Relaxed structures from a DFT study of Pd on Zn's site in MgZn3Se4 (P-43m)

They can include metastable forms and reference structures, such as a clean host or a free molecule. Learned potentials proposed many of the starting structures, and made any amorphous part.

A periodic cell (Mg12PdSe48Zn35, charge -2), relaxed in r2SCAN:
96
Lattice="5.7376 11.4751 5.7376 5.7376 5.7376 -11.4751 -5.7376 11.4751 -5.7376" pbc="T T T"
Mg 0.03 17.257 -17.144
Zn 2.867 11.475 -14.32
Zn -0.002 14.362 -14.341
Zn 2.89 22.931 -14.28
Se 1.474 15.753 -12.951
Se 4.277 12.925 -12.916
Zn 2.856 14.341 -11.488
Mg -0.038 17.251 -11.526
Zn 2.861 20.124 -11.506
Mg 5.732 22.952 -11.462
Zn 2.87 8.648 -11.443
Mg 5.71 11.406 -11.404
Se 4.189 10.022 -10.017
Se 1.44 12.97 -10.026
Se -1.472 15.749 -10.008
Se 4.276 15.731 -10.004
Se 1.476 18.678 -10.023
Se 7.211 18.665 -9.996
Se 4.283 21.483 -9.987
Zn 2.846 11.446 -8.66
Zn 0.021 8.601 -8.599
Pd 5.747 8.628 -8.627
Zn -2.854 11.471 -8.591
Zn -0.012 14.347 -8.628
Zn 5.738 14.313 -8.6
Zn 2.862 17.209 -8.625
Zn 8.628 17.212 -8.581
Zn 5.734 20.086 -8.609
Zn 2.866 22.955 -8.621
Zn 2.871 5.751 -8.538
Se 4.213 7.189 -7.197
Se 1.462 9.999 -7.192
Se 7.281 10.027 -7.194
Se -1.432 12.935 -7.227
Se 4.258 12.918 -7.216
Se 1.473 15.739 -7.212
Se 7.207 15.734 -7.203
Se 4.277 18.662 -7.211
Se 10.005 18.68 -7.182
Se 1.47 21.477 -7.211
Se 7.183 21.476 -7.223
Se 4.26 24.422 -7.203
Zn 2.866 8.528 -5.761
Mg 5.768 11.408 -5.798
Zn 2.879 14.322 -5.754
Zn 2.878 20.07 -5.751
Zn 2.859 2.869 -5.724
Mg -0.002 5.726 -5.725
Zn -2.864 8.613 -5.736
Mg -0.007 11.456 -5.735
Zn -2.863 14.277 -5.703
Zn 8.613 14.34 -5.717
Mg 0.005 17.203 -5.737
Mg 5.744 17.203 -5.727
Mg 5.739 22.947 -5.743
Se -1.439 9.966 -4.262
Se 4.257 9.99 -4.286
Se -4.199 12.914 -4.283
Se 1.466 12.94 -4.269
Se 7.184 12.932 -4.278
Se -1.448 15.747 -4.27
Se 4.261 15.731 -4.268
Se 9.993 15.752 -4.252
Se 1.473 18.685 -4.272
Se 7.195 18.665 -4.266
Se 4.27 21.47 -4.276
Se 1.445 7.176 -4.231
Zn 2.857 5.713 -2.855
Zn -0.009 8.569 -2.85
Zn 5.739 8.601 -2.898
Zn -2.867 11.486 -2.917
Zn 2.871 11.45 -2.886
Zn -0.016 14.333 -2.862
Zn 5.732 14.32 -2.867
Zn 2.862 17.202 -2.868
Zn 0 2.87 -2.83
Zn 0.028 20.104 -2.849
Se 4.279 7.203 -1.47
Se 1.475 9.991 -1.465
Se -1.454 12.926 -1.455
Se 4.255 12.924 -1.465
Se 1.467 15.742 -1.459
Se 7.165 15.705 -1.454
Se -1.427 18.719 -1.452
Se 4.265 18.668 -1.469
Se 1.475 21.498 -1.458
Se 1.482 4.25 -1.438
Zn 2.865 8.585 0.009
Mg 0.006 11.464 0
Mg 5.742 11.47 0.001
Zn 2.865 14.333 0.005
Se 1.485 7.186 1.482
Se 4.278 10.004 1.47
Se 7.198 12.933 1.486
Se 4.259 15.732 1.481
Se 1.473 18.683 1.473

A periodic cell (Mg12PdSe48Zn35, charge -1, atomic moments summing to 0.8 μB), relaxed in r2SCAN:
96
Lattice="5.7376 11.4751 5.7376 5.7376 5.7376 -11.4751 -5.7376 11.4751 -5.7376" pbc="T T T"
Zn 2.848 11.491 -14.334
Zn 0.002 14.397 -14.334
Zn 2.859 22.914 -14.292
Se 1.478 15.803 -12.959
Se 4.258 12.943 -12.923
Se 4.277 24.448 -12.932
Mg -0.004 11.494 -11.48
Zn 2.853 14.368 -11.495
Mg -0.018 17.292 -11.517
Zn 2.905 20.112 -11.45
Mg 5.737 22.975 -11.464
Mg 5.759 5.813 -11.436
Mg 5.701 11.423 -11.436
Se 4.213 9.948 -10.046
Se 7.209 12.917 -10
Se 1.478 12.959 -10.028
Se 4.277 15.736 -10.005
Se -1.452 15.781 -10.023
Se 1.486 18.69 -10.002
Se 7.208 18.682 -10.002
Se 4.295 21.508 -9.976
Se 7.203 24.455 -10.001
Zn 2.887 11.426 -8.664
Zn 0.02 14.364 -8.652
Zn 2.852 5.798 -8.559
Pd 5.744 8.458 -8.603
Zn -0.004 8.617 -8.607
Zn -2.87 11.492 -8.608
Zn 5.738 14.316 -8.604
Zn 2.872 17.208 -8.616
Zn 5.729 20.08 -8.606
Zn 2.878 22.978 -8.601
Se -1.421 12.958 -7.262
Se 1.448 10.031 -7.209
Se 7.274 9.957 -7.169
Se 4.271 12.909 -7.215
Se 1.482 15.741 -7.212
Se 7.203 15.74 -7.206
Se 4.269 18.674 -7.204
Se 9.994 18.688 -7.213
Se 1.472 21.496 -7.21
Se 7.168 21.496 -7.23
Se 4.269 24.459 -7.199
Se 4.135 7.25 -7.103
Mg 5.783 11.424 -5.773
Zn 2.881 14.32 -5.753
Zn -2.787 14.378 -5.793
Zn 8.571 20.107 -5.76
Zn 2.867 2.906 -5.727
Mg -0.01 5.748 -5.732
Zn -2.869 8.631 -5.74
Zn 2.794 8.639 -5.678
Mg -0.012 11.494 -5.743
Zn 8.624 14.376 -5.711
Mg 0.023 17.225 -5.742
Mg 5.735 17.204 -5.732
Zn 2.875 20.089 -5.747
Se -4.131 12.985 -4.377
Se -1.459 10.013 -4.266
Se 4.263 10.028 -4.258
Se 1.469 12.946 -4.265
Se 7.203 12.953 -4.273
Se 4.261 15.735 -4.27
Se -1.438 15.776 -4.269
Se 1.475 18.703 -4.268
Se 7.18 18.691 -4.279
Se 4.264 21.496 -4.276
Se 1.417 7.211 -4.226
Se 10.003 15.803 -4.246
Zn -0.004 2.886 -2.854
Zn 2.864 5.748 -2.881
Zn 5.742 8.613 -2.883
Zn -2.855 11.541 -2.91
Zn 2.866 11.478 -2.857
Zn 5.734 14.338 -2.866
Zn 0 14.357 -2.866
Zn 2.865 17.217 -2.874
Zn -0.032 8.611 -2.84
Zn 0.013 20.105 -2.848
Se 1.479 4.288 -1.474
Se 4.28 7.209 -1.474
Se 1.47 9.999 -1.455
Se -1.441 12.955 -1.453
Se 4.261 12.951 -1.455
Se 7.182 15.746 -1.464
Se 1.467 15.763 -1.459
Se 4.259 18.688 -1.47
Se 1.465 21.516 -1.459
Zn 2.864 8.585 0.01
Mg 0.007 11.472 0.005
Mg 5.738 11.48 0.005
Zn 2.863 14.359 0.01
Se 4.271 10.004 1.468
Se 7.199 12.961 1.468
Se 4.256 15.761 1.48
Zn 2.873 11.469 2.873

A periodic cell (Mg12PdSe48Zn35, charge +1, atomic moments summing to 2.3 μB), relaxed in r2SCAN:
96
Lattice="5.7376 11.4751 5.7376 5.7376 5.7376 -11.4751 -5.7376 11.4751 -5.7376" pbc="T T T"
Zn 2.901 17.209 -14.308
Se 1.466 15.749 -12.951
Se 4.268 12.939 -12.939
Zn 2.869 14.348 -11.477
Mg 0.02 17.212 -11.468
Zn 2.903 20.066 -11.437
Se 4.245 10.012 -9.996
Se 1.469 12.946 -10.007
Se 4.268 15.747 -10.014
Se -1.476 15.754 -10.015
Se 1.468 18.69 -10.006
Se 4.274 21.498 -10.002
Pd 5.748 8.597 -8.595
Zn 2.848 11.513 -8.564
Zn 0 14.365 -8.611
Zn 5.735 14.357 -8.611
Zn 2.875 17.212 -8.611
Zn 0.002 20.08 -8.595
Zn 5.733 20.076 -8.607
Zn 2.86 22.953 -8.607
Zn 5.73 25.813 -8.608
Se 4.221 7.205 -7.189
Se 1.46 10.013 -7.207
Se 7.251 10.024 -7.203
Se -1.471 12.952 -7.214
Se 4.277 12.956 -7.203
Se 1.474 15.75 -7.211
Se 7.204 15.751 -7.21
Se 4.264 18.686 -7.209
Se 1.47 21.483 -7.209
Se 7.206 21.488 -7.204
Se 4.267 24.42 -7.209
Zn -2.83 14.403 -5.771
Zn 8.579 20.056 -5.761
Zn 2.843 8.652 -5.704
Mg -0.004 11.492 -5.731
Mg 5.721 11.485 -5.732
Zn 2.864 14.351 -5.733
Zn 8.593 14.351 -5.745
Mg 0.017 17.229 -5.742
Mg 5.728 17.212 -5.745
Mg 11.455 17.22 -5.74
Zn 2.865 20.081 -5.741
Mg 5.729 22.95 -5.734
Zn 2.867 25.813 -5.742
Se 1.462 7.211 -4.272
Se -1.476 10.014 -4.271
Se 4.277 10.011 -4.262
Se 1.473 12.948 -4.268
Se 7.206 12.946 -4.277
Se -4.215 12.954 -4.289
Se 4.268 15.748 -4.27
Se 10.004 15.746 -4.27
Se -1.452 15.756 -4.263
Se 1.469 18.694 -4.262
Se 7.195 18.688 -4.266
Se 4.26 21.488 -4.267
Zn 2.872 5.75 -2.872
Zn -0.005 8.616 -2.865
Zn 2.869 11.483 -2.864
Zn 5.728 14.341 -2.876
Zn 0.024 14.356 -2.863
Zn 2.866 17.218 -2.874
Zn 8.578 17.189 -2.898
Zn -2.827 17.254 -2.893
Zn 0.005 20.101 -2.87
Zn 5.713 20.085 -2.867
Zn 2.857 22.956 -2.878
Se 1.464 4.278 -1.478
Se 4.269 7.206 -1.467
Se 1.47 10.009 -1.473
Se 4.273 12.945 -1.468
Se -1.455 12.96 -1.462
Se 7.206 15.742 -1.472
Se 1.476 15.754 -1.467
Se -1.459 18.695 -1.458
Se 4.261 18.686 -1.466
Se 1.465 21.5 -1.459
Mg 0.023 5.75 -0.001
Zn 2.871 8.614 -0.007
Mg 0.013 11.474 0.007
Mg 5.738 11.473 -0.002
Zn 2.868 14.345 -0.007
Mg 0.012 17.218 0.001
Mg 5.729 17.214 -0.006
Zn 2.86 20.085 -0.005
Se 1.472 7.215 1.473
Se 4.266 10.009 1.47
Se 7.201 12.95 1.464
Se 1.472 12.953 1.469
Se 4.266 15.746 1.464
Se 1.471 18.689 1.473
Zn 2.865 11.473 2.862
Zn 5.733 14.349 2.855
Zn 2.87 17.208 2.862
Se 4.268 12.953 4.266

A periodic cell (Mg6PdSe24Zn17, charge -2), relaxed in r2SCAN with forces of up to 0.15 eV/Å left:
48
Lattice="-5.7376 -5.7376 5.7376 -5.7376 5.7376 5.7376 -5.7376 0 -11.4751" pbc="T T T"
Se -7.206 -1.438 -9.964
Zn -8.613 0.018 -8.518
Se -10.006 -1.489 -7.154
Se -7.246 1.49 -7.224
Zn -8.446 -2.846 -5.77
Mg -5.711 0.094 -5.839
Zn -8.617 2.872 -5.807
Mg -11.489 -0.042 -5.655
Mg -11.528 -5.447 -5.466
Se -9.626 -4.347 -4.357
Se -7.094 -1.393 -4.291
Se -9.963 1.469 -4.279
Pd -11.518 -3.223 -3.327
Zn -2.826 0.019 -2.881
Zn -11.401 2.879 -2.912
Zn -14.351 -0.015 -2.832
Zn -8.593 -0.027 -2.836
Se -9.983 -1.532 -1.582
Se -7.107 -4.245 -1.45
Se -4.223 -1.446 -1.466
Se -12.831 1.476 -1.524
Se -7.145 1.495 -1.487
Se -9.931 4.303 -1.501
Se -15.835 -1.35 -1.366
Zn -8.585 -2.77 -0.08
Mg -11.353 -0.048 -0.093
Mg -5.7 0.034 0.01
Zn -8.564 2.895 -0.026
Se -9.92 -4.262 1.417
Se -12.831 -1.52 1.4
Se -9.961 1.485 1.446
Se -7.164 -1.44 1.475
Se -4.268 1.498 1.494
Se -7.161 4.282 1.468
Zn -11.403 -2.887 2.806
Zn -14.16 -0.048 2.841
Zn -11.435 2.896 2.842
Zn -5.735 -2.852 2.907
Zn -8.559 0.033 2.869
Zn -5.679 2.922 2.934
Se -10.001 -1.439 4.224
Se -7.229 -4.236 4.279
Se -7.167 1.486 4.294
Zn -8.605 -2.8 5.763
Mg -11.407 0.025 5.758
Zn -8.556 2.894 5.764
Se -7.298 -1.418 7.2
Se -9.994 1.522 7.236

A periodic cell (Mg6PdSe24Zn17, charge +2, net moment 2 μB), relaxed in HSE06 with forces of up to 0.11 eV/Å left:
48
Lattice="-5.7376 -5.7376 5.7376 -5.7376 5.7376 5.7376 -5.7376 0 -11.4751" pbc="T T T"
Se -7.194 -1.45 -9.997
Se -9.979 -1.442 -7.219
Se -7.262 1.6 -7.211
Zn -8.503 -2.79 -5.823
Mg -5.687 0.06 -5.767
Mg -11.467 -0.038 -5.737
Zn -8.715 2.949 -5.651
Se -9.966 -4.138 -4.262
Se -7.151 -1.44 -4.311
Se -10.037 1.427 -4.259
Pd -11.481 -2.849 -2.861
Zn -8.556 -0.004 -2.934
Zn -2.869 -0.031 -2.873
Zn -11.477 2.879 -2.867
Zn -5.76 2.863 -2.857
Zn -14.396 -0.007 -2.802
Se -7.155 -4.256 -1.474
Se -9.958 -1.578 -1.467
Se -4.262 -1.475 -1.46
Se -12.918 1.432 -1.476
Se -7.238 1.445 -1.475
Se -10.021 4.289 -1.477
Mg -11.49 -0.033 0.007
Mg -5.746 -0.014 -0.023
Zn -8.616 2.871 -0.006
Zn -8.506 -2.965 0.089
Se -10.001 1.432 1.43
Se -10.014 -4.263 1.493
Se -7.189 -1.462 1.476
Se -12.974 -1.443 1.485
Se -4.322 1.477 1.47
Se -7.212 4.259 1.459
Zn -2.899 0.011 2.789
Zn -11.418 2.867 2.842
Zn -5.713 -2.877 2.853
Zn -14.315 0.015 2.947
Zn -8.607 -0.004 2.869
Zn -5.794 2.863 2.893
Se -7.198 -4.266 4.241
Se -10.025 -1.461 4.263
Se -7.212 1.428 4.309
Se -4.331 4.294 4.309
Zn -8.706 -2.974 5.642
Zn -8.597 2.871 5.739
Mg -5.787 -5.682 5.765
Mg -11.472 -0.012 5.76
Se -7.265 -1.591 7.216
Se -9.975 1.444 7.209

A periodic cell (Mg6PdSe24Zn17, charge +1, net moment 3 μB), relaxed in HSE06:
48
Lattice="-5.7376 -5.7376 5.7376 -5.7376 5.7376 5.7376 -5.7376 0 -11.4751" pbc="T T T"
Se -7.23 1.468 -7.205
Zn -8.577 -2.829 -5.759
Mg -11.46 0.004 -5.742
Mg -5.698 0.003 -5.741
Zn -8.64 2.908 -5.716
Se -9.992 -4.261 -4.261
Se -7.183 -1.458 -4.285
Se -10.013 1.466 -4.274
Pd -11.481 -2.864 -2.863
Zn -8.57 0.024 -2.913
Zn -2.87 -0.011 -2.87
Zn -11.477 2.875 -2.869
Zn -5.733 2.865 -2.861
Zn -14.381 0.024 -2.826
Se -7.188 -4.27 -1.474
Se -9.985 -1.469 -1.475
Se -4.272 -1.464 -1.465
Se -12.941 1.469 -1.462
Se -7.208 1.462 -1.47
Se -10.007 4.264 -1.466
Zn -8.571 -2.91 0.023
Mg -11.494 0.003 0.005
Mg -5.741 -0.006 -0.007
Mg -0.041 0.005 0.007
Zn -8.602 2.864 0.005
Se -10.008 -4.267 1.47
Se -12.941 -1.466 1.467
Se -7.207 -1.463 1.462
Se -10.008 1.451 1.451
Se -4.289 1.468 1.472
Se -7.205 4.272 1.465
Zn -2.897 -0.024 2.827
Zn -5.742 -2.874 2.86
Zn -14.319 -0.023 2.91
Zn -8.607 -0.002 2.868
Zn -11.452 2.866 2.861
Zn -5.761 2.866 2.875
Se -7.206 -4.268 4.266
Se -10.008 -1.461 4.275
Se -4.276 -1.466 4.272
Se -7.206 1.451 4.284
Se -4.297 4.281 4.286
Zn -8.643 -2.91 5.712
Mg -11.476 -0.006 5.745
Zn -8.612 2.864 5.729
Se -7.231 -1.47 7.212
Se -10.006 1.461 7.206
Se -7.209 4.263 7.204

A periodic cell (Mg6PdSe24Zn17, net moment 2 μB), relaxed in HSE06:
48
Lattice="-5.7376 -5.7376 5.7376 -5.7376 5.7376 5.7376 -5.7376 0 -11.4751" pbc="T T T"
Se -7.216 -1.43 -9.989
Se -7.349 1.497 -7.154
Zn -8.517 -2.837 -5.786
Mg -5.735 0.066 -5.793
Mg -11.479 -5.672 -5.68
Mg -11.499 -0.048 -5.679
Zn -8.697 2.899 -5.691
Se -9.854 -4.252 -4.324
Se -7.144 -1.437 -4.303
Se -12.987 -1.506 -4.201
Se -10.044 1.456 -4.246
Pd -11.477 -3.024 -2.883
Zn -8.581 -0.012 -2.902
Zn -2.868 -0.001 -2.867
Zn -11.475 2.896 -2.87
Zn -14.379 -0.004 -2.832
Se -7.161 -4.27 -1.472
Se -9.98 -1.514 -1.534
Se -4.268 -1.465 -1.464
Se -12.907 1.459 -1.494
Se -7.209 1.469 -1.483
Se -9.998 4.307 -1.484
Mg -11.46 -0.048 -0.055
Zn -8.58 -2.875 -0.02
Mg -5.753 -0.002 -0.013
Zn -8.615 2.876 -0.016
Se -9.989 -4.267 1.447
Se -12.916 -1.487 1.448
Se -10.013 1.443 1.427
Se -7.208 -1.462 1.467
Se -4.316 1.466 1.472
Se -7.209 4.271 1.465
Zn -11.449 2.868 2.843
Zn -11.459 -2.881 2.857
Zn -5.757 -2.875 2.882
Zn -14.275 -0.005 2.858
Zn -8.609 0.008 2.869
Zn -2.933 0.001 2.883
Zn -5.765 2.867 2.893
Se -7.223 -4.263 4.293
Se -10.012 -1.462 4.27
Se -4.297 -1.48 4.294
Se -7.204 1.443 4.31
Se -4.337 4.299 4.304
Zn -8.638 -2.872 5.756
Mg -11.464 -0.001 5.754
Zn -8.599 2.879 5.753
Se -10.009 1.474 7.222

A periodic cell (Mg6PdSe24Zn17, charge -1, net moment 1 μB), relaxed in HSE06:
48
Lattice="-5.7376 -5.7376 5.7376 -5.7376 5.7376 5.7376 -5.7376 0 -11.4751" pbc="T T T"
Se -7.209 -1.418 -9.981
Zn -8.633 0.048 -8.564
Se -10.002 -1.469 -7.182
Se -7.329 1.496 -7.113
Zn -8.511 -2.872 -5.793
Mg -5.748 0.072 -5.782
Mg -11.469 -5.667 -5.693
Mg -11.514 -0.061 -5.69
Zn -8.703 2.865 -5.686
Se -9.883 -4.246 -4.369
Se -7.154 -1.444 -4.293
Se -10.051 1.424 -4.226
Pd -11.478 -3.02 -2.873
Zn -2.87 -0.011 -2.869
Zn -11.475 2.879 -2.87
Zn -5.753 2.861 -2.914
Zn -8.615 -0.067 -2.841
Se -7.173 -4.264 -1.454
Se -4.272 -1.468 -1.452
Se -12.899 1.425 -1.514
Se -7.206 1.474 -1.486
Se -10.007 4.321 -1.493
Se -9.945 -1.524 -1.426
Zn -8.555 -2.84 0.031
Mg -11.44 -0.06 -0.044
Mg -5.755 0.007 -0.007
Zn -8.622 2.885 -0.035
Se -12.951 -1.472 1.446
Se -10.013 1.468 1.438
Se -9.985 -4.274 1.462
Se -7.165 -1.452 1.514
Se -4.306 1.472 1.455
Se -7.207 4.268 1.454
Zn -14.319 0.048 2.825
Zn -5.724 -2.876 2.914
Zn -8.609 0.024 2.87
Zn -11.468 2.87 2.855
Zn -5.748 2.868 2.883
Se -10.051 -1.451 4.227
Se -7.23 -4.274 4.275
Se -7.203 1.466 4.301
Se -4.326 4.293 4.292
Zn -8.661 -2.843 5.706
Mg -11.464 0.007 5.747
Zn -8.594 2.886 5.771
Se -7.272 -1.529 7.166
Se -10.009 1.474 7.223
Zn -8.6 -0.066 8.579

A periodic cell (Mg6PdSe24Zn17, charge -2), relaxed in HSE06:
48
Lattice="-5.7376 -5.7376 5.7376 -5.7376 5.7376 5.7376 -5.7376 0 -11.4751" pbc="T T T"
Se -7.216 -1.449 -9.991
Zn -8.621 -0.006 -8.517
Se -10.033 -1.503 -7.151
Se -7.249 1.447 -7.205
Mg -5.774 0.042 -5.795
Zn -8.617 2.795 -5.782
Mg -11.446 -5.695 -5.678
Zn -8.598 -2.939 -5.697
Mg -11.505 -0.048 -5.667
Se -9.954 -4.3 -4.277
Se -7.178 -1.455 -4.279
Se -10.019 1.455 -4.248
Pd -11.471 -2.861 -2.888
Zn -5.761 -2.867 -2.869
Zn -2.869 0.005 -2.869
Zn -11.475 2.861 -2.869
Zn -8.607 -0.026 -2.829
Se -7.201 -4.286 -1.466
Se -4.274 -1.464 -1.459
Se -9.95 -1.448 -1.451
Se -12.933 1.456 -1.491
Se -7.165 1.497 -1.476
Se -10 4.288 -1.481
Mg -11.45 -0.047 -0.066
Zn -8.603 -2.811 -0.03
Mg -5.745 0.008 0.009
Zn -8.618 2.871 -0.024
Se -9.983 -4.285 1.433
Se -12.92 -1.508 1.415
Se -7.186 -1.452 1.503
Se -10.028 1.475 1.455
Se -4.276 1.45 1.468
Se -7.204 4.271 1.461
Zn -11.454 -2.869 2.813
Zn -14.326 -0.011 2.783
Zn -5.761 -2.865 2.926
Zn -8.609 0.03 2.87
Zn -5.716 2.869 2.87
Se -10.032 -1.451 4.237
Se -7.231 -4.283 4.305
Se -7.188 1.475 4.284
Se -4.303 4.282 4.282
Mg -11.472 0.01 5.733
Zn -8.614 -2.812 5.766
Zn -8.596 2.872 5.76
Se -7.275 -1.443 7.188
Se -10.052 1.5 7.213
Zn -8.614 -0.021 8.569

A periodic cell (Mg6PdSe24Zn17, charge +4), relaxed in HSE06:
48
Lattice="-5.7376 -5.7376 5.7376 -5.7376 5.7376 5.7376 -5.7376 0 -11.4751" pbc="T T T"
Se -7.296 1.59 -7.326
Se -10.007 -1.452 -7.192
Zn -8.502 -2.744 -5.798
Mg -5.682 0.07 -5.775
Mg -11.479 -0.02 -5.727
Zn -8.734 2.988 -5.658
Se -7.149 -1.42 -4.298
Se -10.035 1.451 -4.269
Se -12.944 4.264 -4.259
Se -9.963 -4.121 -4.109
Zn -8.499 0.09 -2.976
Zn -2.877 -0.004 -2.863
Zn -11.488 2.873 -2.856
Pd -11.495 -2.8 -2.835
Zn -5.755 2.882 -2.845
Zn -14.465 0.077 -2.744
Se -9.904 -1.572 -1.557
Se -7.151 -4.244 -1.482
Se -4.26 -1.465 -1.467
Se -7.238 1.487 -1.455
Se -10.028 4.267 -1.457
Se -12.942 1.454 -1.442
Mg -11.495 -0.018 0.013
Mg -5.755 -0.014 -0.029
Zn -8.618 2.874 0.04
Zn -8.475 -2.994 0.117
Mg -0.079 0.072 0.062
Se -9.999 1.425 1.444
Se -10.026 -4.244 1.494
Se -12.971 -1.451 1.478
Se -7.21 -1.453 1.483
Se -4.338 1.496 1.496
Se -7.228 4.272 1.483
Zn -2.965 -0.068 2.739
Zn -11.41 2.88 2.831
Zn -5.731 -2.866 2.858
Zn -8.609 0.016 2.877
Zn -5.814 2.885 2.921
Zn -14.275 -0.059 3.014
Se -7.203 -4.246 4.259
Se -10.014 -1.448 4.269
Se -7.22 1.427 4.308
Se -4.352 4.321 4.324
Zn -8.749 -2.992 5.632
Zn -8.608 2.869 5.709
Mg -11.474 -0.015 5.781
Se -9.985 1.481 7.205
Se -7.323 -1.58 7.315

A periodic cell (Mg6PdSe24Zn17, charge +3, net moment 1 μB), relaxed in HSE06:
48
Lattice="-5.7376 -5.7376 5.7376 -5.7376 5.7376 5.7376 -5.7376 0 -11.4751" pbc="T T T"
Se -7.203 -1.464 -9.993
Se -7.322 1.594 -7.301
Se -10.007 -1.463 -7.191
Zn -8.479 -2.754 -5.808
Mg -5.672 0.081 -5.805
Mg -11.537 -5.656 -5.66
Mg -11.481 -0.042 -5.71
Zn -8.731 2.982 -5.66
Se -7.118 -1.415 -4.322
Se -10.033 1.447 -4.275
Se -9.894 -4.135 -4.152
Se -13.047 -1.576 -4.134
Zn -8.488 0.078 -2.994
Pd -11.479 -2.868 -2.86
Zn -2.865 -0.019 -2.867
Zn -11.474 2.885 -2.864
Zn -5.728 2.863 -2.846
Zn -14.461 0.078 -2.738
Se -9.905 -1.58 -1.594
Se -4.254 -1.472 -1.471
Se -12.918 1.451 -1.453
Se -7.226 1.472 -1.469
Se -10.006 4.273 -1.472
Mg -11.471 -0.043 -0.02
Mg -5.752 -0.023 -0.035
Zn -8.607 2.871 0.019
Zn -8.478 -2.999 0.078
Se -9.989 1.414 1.426
Se -10.006 -4.254 1.479
Se -12.942 -1.465 1.466
Se -7.209 -1.463 1.463
Se -4.35 1.478 1.486
Se -7.214 4.262 1.478
Zn -2.973 -0.059 2.747
Zn -11.393 2.873 2.823
Zn -5.739 -2.875 2.851
Zn -8.602 -0.004 2.872
Zn -5.81 2.873 2.919
Zn -14.233 -0.061 3.001
Se -7.2 -4.252 4.266
Se -10 -1.461 4.28
Se -7.216 1.416 4.315
Se -12.855 1.48 4.256
Se -4.357 4.324 4.331
Zn -8.728 -2.996 5.664
Zn -8.598 2.872 5.721
Mg -11.457 -0.022 5.781
Se -9.982 1.475 7.21

A periodic cell (Mg6PdSe24Zn17, charge +2), relaxed in HSE06 with forces of up to 0.12 eV/Å left:
48
Lattice="-5.7376 -5.7376 5.7376 -5.7376 5.7376 5.7376 -5.7376 0 -11.4751" pbc="T T T"
Se -7.214 -1.438 -9.984
Se -7.383 1.616 -7.288
Se -10.017 -1.47 -7.173
Mg -5.695 0.126 -5.857
Zn -8.463 -2.776 -5.801
Mg -11.506 -0.093 -5.656
Zn -8.755 2.962 -5.67
Mg -11.521 -5.612 -5.618
Se -7.089 -1.396 -4.353
Se -10.052 1.441 -4.269
Se -9.83 -4.126 -4.178
Se -13.065 -1.599 -4.093
Zn -8.504 0.041 -2.994
Pd -11.48 -2.952 -2.876
Zn -2.867 -0.009 -2.87
Zn -11.478 2.894 -2.867
Zn -5.724 2.858 -2.867
Zn -14.455 0.045 -2.744
Se -9.9 -1.609 -1.644
Se -4.257 -1.472 -1.474
Se -12.906 1.443 -1.466
Se -7.227 1.467 -1.49
Se -10.002 4.299 -1.489
Mg -11.452 -0.094 -0.082
Zn -8.495 -2.978 0.024
Mg -5.764 -0.022 -0.044
Zn -8.616 2.874 -0.003
Se -12.934 -1.474 1.44
Se -10 1.395 1.395
Se -10.001 -4.257 1.451
Se -7.212 -1.469 1.451
Se -4.379 1.467 1.481
Se -7.217 4.263 1.473
Zn -2.992 -0.033 2.786
Zn -11.394 2.87 2.804
Zn -5.752 -2.875 2.866
Zn -8.607 -0.008 2.868
Zn -5.816 2.869 2.929
Zn -14.216 -0.039 2.957
Se -7.212 -4.254 4.287
Se -10.006 -1.47 4.284
Se -7.212 1.398 4.339
Se -12.832 1.47 4.254
Se -4.394 4.341 4.354
Zn -8.718 -2.973 5.714
Zn -8.596 2.876 5.737
Mg -11.451 -0.021 5.781
Se -9.99 1.473 7.226

A periodic cell (Mg6PdSe24Zn17, charge +1, net moment 1 μB), relaxed in HSE06 with forces of up to 0.14 eV/Å left:
48
Lattice="-5.7376 -5.7376 5.7376 -5.7376 5.7376 5.7376 -5.7376 0 -11.4751" pbc="T T T"
Se -7.193 -1.389 -9.984
Se -9.984 -1.438 -7.218
Se -7.373 1.633 -7.099
Zn -8.439 -2.775 -5.875
Mg -5.723 0.111 -5.767
Mg -11.487 -5.627 -5.701
Mg -11.479 -0.081 -5.687
Zn -8.77 2.966 -5.593
Se -9.835 -4.111 -4.371
Se -7.134 -1.42 -4.31
Se -12.923 -1.641 -4.186
Se -10.069 1.431 -4.223
Pd -11.474 -3.186 -2.867
Zn -8.609 -0.056 -2.906
Zn -2.866 -0.011 -2.866
Zn -11.474 2.919 -2.865
Zn -14.341 -0.055 -2.823
Zn -5.759 2.865 -2.849
Se -7.139 -4.246 -1.457
Se -10.029 -1.639 -1.539
Se -4.258 -1.469 -1.456
Se -12.878 1.431 -1.508
Se -7.255 1.44 -1.485
Se -10.017 4.348 -1.482
Zn -8.55 -2.915 0.035
Mg -11.471 -0.079 -0.039
Mg -5.755 -0.003 -0.022
Zn -8.625 2.886 -0.021
Se -10.007 1.427 1.412
Se -10.003 -4.247 1.492
Se -7.198 -1.46 1.47
Se -12.963 -1.438 1.493
Se -4.33 1.489 1.463
Se -7.212 4.265 1.465
Zn -2.909 0.07 2.844
Zn -11.42 2.873 2.835
Zn -5.711 -2.871 2.856
Zn -8.605 0.007 2.873
Zn -14.298 0.069 2.904
Zn -5.787 2.869 2.909
Se -7.205 -4.246 4.254
Se -10.015 -1.459 4.277
Se -7.201 1.426 4.335
Se -4.342 4.317 4.317
Zn -8.658 -2.915 5.708
Mg -11.456 0 5.77
Zn -8.582 2.888 5.764
Se -9.954 1.442 7.231
